Computed values

Compound	Space group	Method	Shear modulus G [GPa]	Young's modulus of elasticity [GPa]	Poisson coefficient	ρ [g/cm^3]	Inverse volume compressibility [GPa]	Elastic anisotropy (universal index)
monoclinic Ti$_{6}$As$_{2}$O	C2/m, monoclinic	r2SCAN	80.1	206	0.28	5.73	158	0.16
orthorhombic FeLa$_{2}$Si$_{3}$	Fmmm, orthorhombic	r2SCAN	65.2	157	0.20	5.32	87.7	0.12